crystal; case; method; zero-point vibrational energy (ZPVE) correction to the barrier from the adsorbed state [eV]; ΔE_ZPE of the TS, referenced to infinitely separated reactants [eV]; ΔZPE of adsorption prior to reaction [eV]; zero-point contribution to the reaction energy, with reactants and products each at infinite separation [eV]
α-cristobalite SiO2(101) with 4.9 single silanols per nm²; "reaction B-O-H* + Ti(OMe)4 → B-O-Ti(OMe)3* + MeOH (next cycle's ligand exchange; following O-H* + BCl3 → O-BCl2* + HCl and then O-BCl2* + H2O → O-BCl(OH)* + HCl and then O-BCl(OH)* + H2O → O-B(OH)2* + HCl; the grafted B is bonded to one O of the surface), 1.63 nm² cell"; r2SCAN+rVV10; -0.11; -0.09; 0.01; -0.04